DFT results

Calculations on MoMnP (space group Pnma) with r2SCAN meta-GGA yield a quadrupole coupling size (Mn) of 18.4 MHz, a highest NQR line (Mn) of 5.27 MHz, a field gradient Vzz (P) of -0.79 ×10²¹ V/m² and a field gradient's asymmetry (P) of 0.63.